Calculated properties

## F4 Fe1 In1 (space group C2/c, #15)
PBE+U results
ΔEf: -2.4 eV atom⁻¹